Simulation summary

r2SCAN+rVV10 run on orthorhombic As2 Ba1 Rh1 (Cmcm) finished: net magnetic moment = 0.0 μB/atom
r²SCAN run on trigonal Mg5 Nb1 Rh6 (10-13) surface (P-3m1) finished: surface energy = 2.0 J/m2